DFT results

Pd8GaBi2 (C2/m) by DFT-r2SCAN -> electron occupation of the 4d subshell per palladium atom 9.4, centre of gravity of the occupied Pd 4d states with respect to the Fermi energy -2.67 eV, electron occupation of the 4s subshell per gallium atom 1.2, centre of gravity of the occupied Ga 4s states with respect to the Fermi energy -7.14 eV, electron occupation of the 4p subshell per gallium atom 2.1, centre of gravity of the occupied Ga 4p states with respect to the Fermi energy -3.62 eV